Calculated properties

| formula | system | theory | result |
|---|---|---|---|
| product complex of the gas-phase reaction Al(CH3CH(CH3)O)(CH3)2 + B(OH)(OSiH3)2 → Al(OB(OSiH3)2)(CH3)2 + CH3CH(CH3)OH | singlet; second reactant: a molecular model of boron's hydroxyl; surface modeled: silica | ωB97X-D3(BJ) | H-O bond distance (bond that forms during the reaction) 0.99 Å; H-O Mayer bond order (bond formed by the reaction) 0.88 |
| Ni(CH3CH(CH2)CH3)Cl adsorbed on Al/Ni-terminated NiAl(110) | - | rev-vdW-DF2 | net Bader charge of the adsorbate -1.03 e; work-function difference between the surface with and without the adsorbate, one adsorbate per 0.94 nm² -0.39 eV; top harmonic vibrational frequency of the adsorbed species 3000 cm⁻¹ |